DFT results

- TiMoAl2Si2 (space group F222): r2SCAN formation enthalpy -0.4 eV/atom
- Pt10As3Te17 (space group P1): r2SCAN formation enthalpy -0.4 eV/atom
- tetragonal Ba4 Cu5 O14 Pm2 Ta1 (space group P4/mbm): r2SCAN formation enthalpy -2.4 eV/atom
- tetragonal K1 Rh1 Sb1 (space group P4/nmm): r2SCAN formation enthalpy -0.5 eV/atom
- Mg4Rh6GaP6 (space group Im-3m): PBEsol formation enthalpy -0.7 eV/atom
- tetragonal Fe1 Os1 (space group P4/mmm), spin polarization neglected: r2SCAN formation enthalpy 0.5 eV/atom
- orthorhombic bismuth pyrotitanate (space group P2_12_12_1): r2SCAN formation enthalpy -2.4 eV/atom
- Cd2ZnBeSe4 (space group Pmn21): r2SCAN formation enthalpy -0.8 eV/atom
- tetragonal Hf7 Pd35 Te12 (space group I4/mmm): r2SCAN formation enthalpy -0.6 eV/atom
- tetragonal Ca1 F4 O4 Te1 Y4 (space group P4/mmm): r2SCAN formation enthalpy -3.9 eV/atom
- Li7Hf14N18 (space group P-3): r2SCAN formation enthalpy -1.6 eV/atom
- triclinic Al1 B6 Gd1 Na1 O18 Sr4 Y1 (space group P1): r2SCAN formation enthalpy -3.1 eV/atom
- Ta6NiOs (space group Pm-3): r2SCAN formation enthalpy -0.2 eV/atom
- trigonal In1 Nb2 S4 Sn1 (space group P-3m1), spin polarization neglected: r2SCAN+rVV10 formation enthalpy -1.0 eV/atom
- orthorhombic Mg17 Rb2 Te18 (space group Cmm2): r2SCAN+rVV10 formation enthalpy -1.0 eV/atom
- triclinic Bi15 F32 Na1 O8 (space group P1): r2SCAN+rVV10 formation enthalpy -2.3 eV/atom